First-principles data

amorphous SiO2 with 4.1 OH per nm², reaction O-H* + Ru(EtCp)(dmpd) → O-Ru(EtCp)* + Hdmpd (Ru(EtCp)(dmpd) = (2,4-dimethylpentadienyl)(ethylcyclopentadienyl)ruthenium) at a full inhibitor layer of (dimethylamino)trimethylsilane (bound by SiMe3(NMe2) + H* → SiC3H9* + C2H7N; 2.8 per nm²), 1.45 nm² cell, gas at 10 Pa | transition-state theory on optB88-vdW//r²SCAN+rVV10 (remark: not checked against measurements; from a constrained structure, not a true saddle; one patch of a glass that a learned potential made; the slab has a lower form; with estimated vibrations) | Arrhenius activation energy of the surface reaction starting from the adsorbed state at 250 °C 2.52 eV | log10 of the rate constant from the adsorbed state in s⁻¹ at 250 °C -10.9 | log10 k_r (reverse reaction, k_r in s⁻¹) at 250 °C 8.4 | log10 of the probability of reaction per gas-surface collision at 250 °C -23.3
a-Si3N4 with 4.3 NH2/nm² and 4.3 NH/nm², reaction N-H* + Mo(NtBu)2(NMe2)2 → N-Mo(NtBu)2(NMe2)* + HNMe2 (Mo(NtBu)2(NMe2)2 = bis(tert-butylimido)bis(dimethylamido)molybdenum) at a full inhibitor layer of butanal (bound by butanal → C4H8O*; 0.9 per nm²), surface cell area 1.16 nm², p = 10 Pa | transition-state theory on r²SCAN+rVV10 (remark: not checked against measurements; crowded by its periodic images; its edge-sharing tetrahedra may be unusually reactive; one patch of a glass that a learned potential made; the slab has a lower form; with estimated vibrations) | Arrhenius activation energy of the surface reaction starting from the adsorbed state at 250 °C 0.76 eV | log10 of the attempt frequency for reaction from the adsorbed state in s⁻¹ at 250 °C 11.4 | log10 of the rate constant from the adsorbed state in s⁻¹ at 250 °C 4.0